First-principles data

Within r²SCAN and r²SCAN+rVV10, the mercury cadmium sulfide HgCdS2 (I-42d) is found to have a clamped-ion dielectric permittivity ε(∞) of 7.30, a lattice contribution to the permittivity ε_latt of 6.97, an index of refraction of 2.70, a double refraction of 0.011, a reflectance R (hν < Eg) of 0.211 and an electronic contribution to the polarizability of 16.4 Å³ per formula unit.
tin selenohypodiphosphate (Pc) was studied in r²SCAN and r²SCAN+rVV10, where its clamped-ion dielectric permittivity ε(∞) equals 9.35, its lattice contribution to the permittivity ε_latt equals 19.2, its index of refraction equals 3.06, its double refraction equals 0.130, its reflectance R (hν < Eg) equals 0.257 and its electronic contribution to the polarizability equals 46.0 Å³ per formula unit.
Within r²SCAN+rVV10 and HSE06, the barium strontium manganese selenide BaSrMnSe3 (Pnma) is found to have a clamped-ion dielectric permittivity ε(∞) of 5.31, a lattice contribution to the permittivity ε_latt of 5.75, an index of refraction of 2.30, a double refraction of 0.015, a reflectance R (hν < Eg) of 0.156 and an electronic contribution to the polarizability of 24.0 Å³ per formula unit.
Within HSE, the barium lanthanum copper oxide BaLaCuO4 (I4mm) is found to have a clamped-ion dielectric permittivity ε(∞) of 7.46, an index of refraction of 2.73, a double refraction of 0.135, a reflectance R (hν < Eg) of 0.215 and an electronic contribution to the polarizability of 16.0 Å³ per formula unit.
CaCrO(AsO4) (C2/c) was studied in r²SCAN+U and HSE06, where its clamped-ion dielectric permittivity ε(∞) equals 3.66, its lattice contribution to the permittivity ε_latt equals 6.99, its index of refraction equals 1.91, its double refraction equals 0.155, its reflectance R (hν < Eg) equals 0.098 and its electronic contribution to the polarizability equals 10.7 Å³ per formula unit.
Within r²SCAN, RbVO2(SO4)·3H2O (P2_1) is found to have a clamped-ion dielectric permittivity ε(∞) of 2.61, a lattice contribution to the permittivity ε_latt of 3.54, an index of refraction of 1.62, a double refraction of 0.088, a reflectance R (hν < Eg) of 0.056 and an electronic contribution to the polarizability of 16.3 Å³ per formula unit.
BiIrTe (P213) was studied in HSE, where its clamped-ion dielectric permittivity ε(∞) equals 20.7, its index of refraction equals 4.55, its double refraction equals 0.000, its reflectance R (hν < Eg) equals 0.409 and its electronic contribution to the polarizability equals 14.7 Å³ per formula unit.
Dy3FeGaS7 (P63) was studied in r²SCAN and HSE06, where its clamped-ion dielectric permittivity ε(∞) equals 6.53, its lattice contribution to the permittivity ε_latt equals 9.35, its index of refraction equals 2.56, its double refraction equals 0.046, its reflectance R (hν < Eg) equals 0.191 and its electronic contribution to the polarizability equals 37.9 Å³ per formula unit.